At the HSE06 level, a vanadium substitutional on titanium in Y2TiInN (P4/mmm) (V doping level: 25%) shows a net magnetic moment of the simulation cell (spin only) of 8.708 μ_B and a maximum spin magnetic moment on a single atom of 2.193 μ_B.

At the LDA level, Mg3IrCu2(10-10) surface (P-3m1) (slab thickness = 11.4 Å) shows a density of states within about 0.2 eV of the Fermi energy of 0.367 states/eV per atom.

According to r2SCAN+rVV10, the (110) surface of Ni2B (Fm-3m) (8.5 Å film) has an E_vac − EF of 5.1 eV.

According to PET-OMAD-S (machine-learned potential), the (100) surface of Tl3ClBr2 (Immm) (11.5 Å film) has a surface formation energy of 0.2 J/m2.

According to HSE06, LiAg3Cd2Ge2Se6Te2 (P1) has an average distance from Ag to its 4 nearest neighbors of 2.684 Å.

At the HSE06 level, Cs2NiCl5(100) surface (I4mm) (slab thickness = 14.4 Å) shows a calculated energy band gap of 1.8 eV.

At the rSCAN level, a neutral missing aluminum atom (site 1 of 4) in ordered AlP0.25As0.75 (R3m) (supercell size: 32 atoms) shows a maximum spin magnetic moment on a single atom of 0.146 μ_B.

According to LDA, a free-standing 2D crystal of SiTe (Cmc2_1) (1-layer) has a calculated direct gap Eg,dir of 0.418 eV.

At the PBEsol+DMFT level, neutral titanium on the chromium site (next to 3 C and 3 N) in Ti4Cr2C3N3 (P3m1) (supercell size: 48 atoms) shows a maximum long-time d-shell magnetic moment in the paramagnetic phase of 2.351 μ_B and a largest unscreened (instantaneous) d-shell local moment of 2.735 μ_B.

At the PET-OMat-S (machine-learned potential) level, ZrVCo (Imma) shows an incompressibility of 157 GPa.

At the MS-PBEl level, ScPtAu (I4mm) (remark: doubtful: it includes the strain energy of another functional's geometry) shows an enthalpy of formation of -0.9 eV per atom.

At the PBEsol level, a palladium substitutional on scandium in rock salt ScS (Fm-3m) (on 1 of 16 sublattice sites) shows a density of states within about 0.4 eV of the Fermi energy of 0.489 states/eV per atom.

At the HSE06 level, the (110) surface of Mn2Sn3O8 (C2/m) (10.5 Å film) shows a calculated energy band gap of 2.2 eV.

According to r2SCAN+SOC, Nb6CN2(10-10) surface (P-31m) (slab thickness = 4.6 Å) has an E_vac − EF of 3.4 eV.

According to PBEsol, a copper substitutional on cobalt in Hf5Co2Pt (Fmmm) (on 1 of 8 sublattice sites) has a substitution energy E_sub of 0.7 eV.

At the r2SCAN level, L10 PdCd(110) surface (slab thickness = 4.2 Å) shows a surface formation energy of 1.1 J/m2.